Calculated properties

crystal; case; functional; remark; nuclear quadrupole coupling constant C_Q of ¹⁷O [MHz]
amorphous InGaZnO4 generated with a cooling rate of 270 K/ps; O atom (bonded to 2 In and 1 Zn at 1.94 to 2.07 Å), pristine, quenched model 5; LAK on r2SCAN geometries; "such values missed their lab check; a learned potential made the glass"; 3.39